Calculated properties

We ran r2SCAN+D3(BJ) on monoclinic PdSe3Sn in P21/m and found that its density of electronic states g(E) within roughly 0.2 eV on either side of the Fermi level is 0.394 states/eV per atom. When trigonal Ga2Mn2Si in P-3m1 is calculated with DFT (PBEsol), the density of electronic states g(E) within roughly 0.2 eV on either side of the Fermi level is 0.624 states/eV per atom, the spin polarisation of the electronic states near the Fermi level is 31.58 % and the largest single-site spin moment (m_max) is 1.772 Bohr magnetons. When a thin (001)-oriented layer of In2ScZn (t_film ≈ 7 Å, surface ∥ parent {0001}_hex) is calculated with DFT (PBEsol) (remark: doubtful), the density of electronic states g(E) within roughly 0.2 eV on either side of the Fermi level is 0.679 states/eV per atom. We ran HSE06 hybrid DFT on tetragonal Al3Fe2Mn in P4/mmm and found that its density of electronic states g(E) within roughly 0.2 eV on either side of the Fermi level is 0.413 states/eV per atom, its spin polarisation of the electronic states near the Fermi level is -5.70 % and its largest single-site spin moment (m_max) is 3.386 Bohr magnetons. We ran HSE06 hybrid DFT on a trigonal GaRu3Ti2(10-10) slab in P-3m1 (slab thickness = 11.1 Å) and found that its density of electronic states g(E) within roughly 0.2 eV on either side of the Fermi level is 0.298 states/eV per atom. When hexagonal In5PtY3 in P-62m is calculated with DFT-LDA, the density of electronic states g(E) within roughly 0.2 eV on either side of the Fermi level is 0.302 states/eV per atom. We ran MS-PBEl on orthorhombic GaInSrZn2 in Imm2 and found that its density of electronic states g(E) within roughly 0.2 eV on either side of the Fermi level is 0.338 states/eV per atom. We ran HSE06 hybrid DFT on the (110) surface of LaIr2Al3 in Cmcm (12.3 Å film) and found that its density of electronic states g(E) within roughly 0.2 eV on either side of the Fermi level is 0.424 states/eV per atom.